DFT results

1. HfO2 [Pca21], Sr on Hf's site next to Ta on Hf's site: r²SCAN (remark: some electrons of Sr_Hf–Ta_Hf(-6) may be the host's own; Sr_Hf–Ta_Hf(-6) may not be converged; some electrons of Ta_Hf(-4) may be the host's own) binding energy (positive if they attract) (Sr_Hf(-2) + Ta_Hf(-4) → Sr_Hf–Ta_Hf(-6)) -0.91 eV